Compound & Space group & System & Theory & Result \\
\hline
orthorhombic HfFeSi$_{3}$ & Pnma & - & r²SCAN & net moment 0.00 μB per atom \\
monoclinic Na$_{2}$HgZnAs$_{2}$ & P2$_{1}$/m & - & r2SCAN+rVV10 & volume 20.8 Å³ per atom \\
tetragonal Cu$_{2}$FeAlTe$_{4}$ & P$\bar{4}$m2 & - & HSE & energy of formation -0.35 eV per atom \\
monoclinic Na$_{2}$CuO$_{2}$ & C2/m & - & r2SCAN+U & calculated band gap 1.61 eV \\
orthorhombic Zn$_{3}$ScN$_{3}$ & Pnma & - & r²SCAN & density 5.77 g/cm³; energy above competing phases 109 meV/atom; cohesive energy 3.79 eV/atom \\
trigonal CaIn$_{2}$O$_{2}$ & P$\bar{3}$m1 & no spin & r²SCAN & density 5.54 g/cm³; cohesive energy 4.30 eV/atom; states at Fermi level 0.215 per eV per atom \\
tetragonal Mn$_{2}$IrCuSb$_{2}$ & I$\bar{4}$2d & - & r²SCAN & volume 18.9 Å³ per atom \\
monoclinic Ba$_{2}$Zn$_{2}$SiN$_{4}$ & C2/c & - & r²SCAN & energy of formation -0.77 eV per atom \\
tetragonal Mo$_{2}$NiB$_{2}$ & P4/mbm & - & r²SCAN & energy of formation -0.44 eV per atom \\
monoclinic Ga$_{2}$TaTe$_{5}$ & P2$_{1}$/m & - & r2SCAN+rVV10 & density 6.09 g/cm³; energy above competing phases 132 meV/atom; cohesive energy 3.63 eV/atom; states at Fermi level 0.27 per eV per atom \\
HfZr3W2Re6 & Cm & - & r²SCAN & volume 17.6 Å³ per atom \\
InZr2SiN5 & P4/nmm & - & r²SCAN & density 5.81 g/cm³; energy above competing phases 222 meV/atom; cohesive energy 5.78 eV/atom \\
Pt2In3Al & Ibam & (211) surface & r²SCAN & surface energy 0.93 J/m² \\
BaWC2 & Pbca & - & r2SCAN+rVV10 & density 7.62 g/cm³; energy above competing phases 227 meV/atom; cohesive energy 6.45 eV/atom \\
(01$\bar{1}$3)-oriented trigonal SnAt$_{2}$ surface & P$\bar{3}$m1 & - & r²SCAN & surface energy 0.09 J/m² \\
β-Fe$_{4}$Se$_{5}$ & - & - & r2SCAN+rVV10 & calculated band gap 0.91 eV \\